According to r2SCAN, ErBi2O4Cl(102) (space group P4/mmm) (terminated by O over O and Bi) (remark: 4f levels left out) has a tensile surface stress averaged over directions of 1.1 N/m.

At the r2SCAN level, the (10-14) surface of NaNbS2 (space group P63/mmc) (ending in S over S and Na2Nb2) shows a tensile surface stress averaged over directions of 0.9 N/m.

At the r2SCAN level, Zn5Al3(010) (space group Cmmm) (terminated by a half layer of Zn2Al2 over Zn3Al) shows a tensile surface stress averaged over directions of 1.3 N/m.

At the r2SCAN level, the (110) surface of rock-salt SnP (space group Fm-3m) (ending in SnP over SnP) shows a tensile surface stress averaged over directions of 0.8 N/m.